hexagonal SrNiH₃ [P6₃/mmc, no. 194], (213̄0) facet, nonmagnetic calculation by DFT (r2SCAN) -> γ_surf 0.7 J/m^2
ZnHf2Zr3Ta2O16 [P1], temperature: 300 by DFT (r2SCAN) -> c-axis lattice thermal conductivity at 300 K from the Boltzmann transport equation with r2SCAN 4.19 W/m·K
monoclinic CsHgSbTe₃ [P2₁/m, no. 11], temperature: 300 by Boltzmann equation in r2SCAN -> ⟨Γ/ω⟩ (phonon BTE, r2SCAN, 300 K) 10.90 %
tetragonal Mg₂MnAu₃Sb₃ [I4̄m2, no. 119] by DFT (r2SCAN) -> largest atom-resolved magnetic moment 4.37 μ_B, magnetization 0.00 T, absolute spin polarisation at the Fermi level 0.00 %, energy of the lowest non-ferromagnetic order relative to the ferromagnetic state -23 meV per magnetic atom
trigonal K₂Sn₆Si₂B₁₉N₁₉(PF₆)F₂₁ [P3, no. 143] by hybrid DFT (HSE06) -> magnetic moment 0.0 Bohr magnetons per atom
TiOTe [P213] by r2SCAN+U -> theoretical bandgap 0.8 eV
tetragonal AgBTe₂ [I4̄2d, no. 122] by HSE06+D3 (remark: without LO-TO splitting) -> highest Γ-point phonon frequency 572 1/cm
monoclinic Zn₂PdAuO₄ [P2/m, no. 10], (101̄) facet by DFT (r2SCAN) (remark: may be polar) -> γ_surf 0.8 J/m^2